Q: What does PBEsol give for LaNi2Ge2 (lanthanum nickel germanide) in I4/mmm (under uniaxial strain of +1% in the [001] direction, other dimensions fixed)?
A: The near-Fermi-level density of states (DOS, window half-width ≈ 0.2 eV) is 0.807 states/eV per atom, the strain energy Es is 0.920 meV/atom and the longitudinal stress in uniaxial tension (+) or compression (−) is 1.532 GPa.

Q: What does PBE+D3(BJ) give for ordered WS0.5Se1.5 in Pmn21 (ε_biax = -2.25% in the (001) plane)?
A: The longest center-to-vertex distance in the W coordination polyhedron is 2.527 Å and the perpendicular strain ε⊥ along the (001) normal is 0.880 %.

Q: What does PET-OMAD-S (machine-learned potential) give for ZrTiH2 in Pmmm?
A: The mean atomic volume is 11.3 A^3/atom.

Task: estimate the PET-OMAD-S (machine-learned potential) result for Ti5Mo2C3N4 in Imm2 (ε_biax = +1.5% in the (100) plane).
Answer: mean atomic volume 9.8 A^3/atom

Q: What does r²SCAN+rVV10 give for IF3 in Cmc21 (remark: doubtful)?
A: The mean atomic volume is 16.5 A^3/atom.

Q: What does LDA give for In2Ga4NSb5 in P3m1?
A: The mean atomic volume is 26.9 A^3/atom.

Task: estimate the MACE-MPA-0 (machine-learned potential) result for ordered ZnSe0.5Te0.5 in P3m1.
Answer: elastic tensor component C44 18.31 GPa

Task: estimate the r²SCAN+D3(BJ) result for ordered NbS1.25Se0.75 in P3m1 (ε_biax = +2% in the (0001) plane) (remark: doubtful).
Answer: near-Fermi-level density of states (DOS, window half-width ≈ 0.4 eV) 0.689 states/eV per atom

Task: estimate the PBEsol result for Ga5P2AsSb2 in Cm (under uniaxial strain of -4.5% in the [001] direction, other dimensions fixed) (remark: doubtful: the gap is so narrow that the bands may be inverted).
Answer: conduction-band effective mass 0.16 mₑ

Q: What does PBE+U give for SrCo2Ge2O7 in Pmn21?
A: The net spin moment is 0.00 μ_B/atom.

Task: estimate the PBE+D3(BJ) result for In4Te2SeS in P3m1 (-1.5% (0001) biaxial strain, out-of-plane dimension fixed).
Answer: strain energy Es 4.208 meV/atom and average in-plane normal stress (+ tensile, − compressive) -1.241 GPa

Q: What does r²SCAN+D3(BJ) give for beta-Ge3N4 in P63/m (ε_biax = +2% in the (0001) plane)?
A: The calculated band gap Eg is 1.73 eV.

Q: What does PET-MAD-S 1.6 (machine-learned potential) give for W2BSi in P-6m2?
A: The lowest Γ-point phonon frequency excluding acoustic modes (imaginary reported as negative) is 156.6 cm^-1.

Q: What does SevenNet-0 (machine-learned potential) give for KTiSn2O6 (potassium titanium tin oxide) in Amm2?
A: The lowest Γ-point phonon frequency excluding acoustic modes (imaginary reported as negative) is 33.51 cm^-1.

Task: estimate the r2SCAN result for BaCr2Ta2O9 (barium chromium tantalum oxide) in Cmc21.
Answer: maximum atom-resolved spin moment 2.930 μ_B

Task: estimate the PBEsol result for Pt2GeSi in P21/m.
Answer: mass density 13.07 g/cc, ⟨dNN⟩ 2.445 Å, unit-cell parameter a 5.663 Å, lattice parameter b 3.645 Å, length of lattice vector c 6.043 Å and β (conventional cell) 90.28 °